ε-Ti2N [P42/mnm], +0.5% biaxial strain in the (001) plane by GFN1-xTB (tight binding) -> strain energy Es 0.743 meV/atom, mean biaxial stress (tension positive) 1.343 GPa
AlBAs2 [R3m] by SevenNet-l3i5 (machine-learned potential) (remark: without LO-TO splitting) -> highest optical phonon frequency at Γ 579 1/cm
tetragonal RuTiSr2O6 [I4/m, tetragonal] by DFT-PBEsol -> cell parameter a 5.502 Å, lattice constant c 7.788 Å, density ρ 5.919 g cm⁻³, ⟨dNN⟩ 2.093 Å
Ba3TaTi2O9 [P4/mmm], -1% uniaxial strain along [110] by DFT-PBE (remark: doubtful) -> maximum spin magnetic moment on a single atom 0.237 μB